| Compound | Case | Functional | Remark | Result |
|---|---|---|---|---|
| V_O + N near the interface of a-ZrO2 on a-Al2O3 | a-Al2O3 side of interface 1, d = 0.1 Å | HISS | one site in one model; a nearby site is lower; a lower state of another sort isn't counted; not checked against measurements | nitrogen binding energy (positive when bound, relative to the free atom) for a charge-conserving reaction at q = 0 6.57 eV |
| an O vacancy with added N near the interface of amorphous Al2O3 on monolayer MoS2 | 1.5 Å into the amorphous Al2O3 from interface 1 | HISS | one site in one model; includes a wider rearrangement of the stack; its depth differs with its charge; not checked against measurements | nitrogen binding energy (positive when bound, relative to the free atom) for a charge-conserving reaction at q = +1 4.35 eV |
| V_O + N near the interface of a-Al2O3 on a-InGa3Zn2O8 | a-Al2O3 side of interface 1, d = 0.7 Å | HSE06 | one site in one model; a lower state of another sort isn't counted; a lower structure may be missing; includes a wider rearrangement of the stack; not checked against measurements | nitrogen binding energy (positive when bound, relative to the free atom) for a charge-conserving reaction at q = +2 1.24 eV |